Calculated properties

[PBEsol] CaAg2Ge2 (space group I4/mmm, No. 139), r2SCAN structure: ρλ along the a axis at constant λ = 18.6 ×10⁻¹⁶ Ω m², c-axis ρ₀λ figure of merit in the constant-mean-free-path approximation = 11.3 ×10⁻¹⁶ Ω m², ρλ (constant λ, from direction-averaged σ) = 15.3 ×10⁻¹⁶ Ω m²
[r²SCAN+SOC] Lu3Pt4 (space group R-3), r2SCAN structure: ρλ along the a axis at constant λ = 27.8 ×10⁻¹⁶ Ω m², c-axis ρ₀λ figure of merit in the constant-mean-free-path approximation = 24.6 ×10⁻¹⁶ Ω m², ρλ (constant λ, from direction-averaged σ) = 26.7 ×10⁻¹⁶ Ω m²
[PBEsol] MgNiGe (space group Pnma, No. 62), r2SCAN structure, axes b < a < c: ρλ along the a axis at constant λ = 20.5 ×10⁻¹⁶ Ω m², ρ₀λ product along b (constant mean free path approximation) = 10.0 ×10⁻¹⁶ Ω m², c-axis ρ₀λ figure of merit in the constant-mean-free-path approximation = 15.3 ×10⁻¹⁶ Ω m², ρλ (constant λ, from direction-averaged σ) = 14.0 ×10⁻¹⁶ Ω m²
[LAK] TaCr2 (space group P63/mmc), r2SCAN structure: ρλ along the a axis at constant λ = 15.4 ×10⁻¹⁶ Ω m², c-axis ρ₀λ figure of merit in the constant-mean-free-path approximation = 10.4 ×10⁻¹⁶ Ω m², ρλ (constant λ, from direction-averaged σ) = 13.3 ×10⁻¹⁶ Ω m²